Calculated properties

[optPBE-vdW] ordered Ga0.5Al0.5BSb2 (Pmm2, no. 25), biaxially strained by +3% in the (001) plane, cell otherwise fixed: theoretical Eg = 0.0 eV
[PBEsol+U] Co2GdSi2 (P4/mmm, no. 123), in the GdIr2Si2 lattice: theoretical Eg = 0.0 eV
[HSE06] ordered Hf0.25Zr0.75Pd2 (Immm, no. 71): theoretical Eg = 0.0 eV
[DD-PBE0] indium pyrosilicate (C2/m, no. 12), +1% uniaxial strain parallel to [001] (remark: doubtful: the step to a band edge, which was taken from another method's bands, may not hold here): theoretical Eg = 6.2 eV
[PBEsol] A15 columbium: theoretical Eg = 0.0 eV [experimental value: Nb (phase not stated): band gap 0 eV (a metal, no gap)]
[AM05+SOC] ordered Mg0.5Cd0.5Se0.5Te0.25S0.25 (P1, no. 1): theoretical Eg = 1.4 eV
[HISS] Bi2FeBa3O9 (P-3m1, no. 164): theoretical Eg = 0.0 eV
[GW (G0W0@PBE)] chlorine azide (Cmc2_1, no. 36), at p = 4 GPa: theoretical Eg = 4.9 eV
[PBEsol] Zn2AgLa (F-43m, no. 216): theoretical Eg = 0.0 eV
[r2SCAN] Al8Ge (I4/mmm, no. 139): theoretical Eg = 0.0 eV
[HSE06] barium silicofluoride (Fm-3m, no. 225): theoretical Eg = 9.1 eV
[MS1] TiNi2 (Fd-3m): theoretical Eg = 0.0 eV
[r²SCAN+SOC] LaAg2Al2 (I4/mmm): theoretical Eg = 0.0 eV
[HSE06] NaGeO6I (P312, no. 149), -2% (0001) biaxial strain: theoretical Eg = 5.1 eV
[HSE06] InMg2N (R-3m, no. 166): theoretical Eg = 0.0 eV
[HSE03] YGe2 (I4/mmm, no. 139): theoretical Eg = 0.0 eV [experimental value: YGe2 (phase not stated): band gap 0 eV (a metal, no gap)]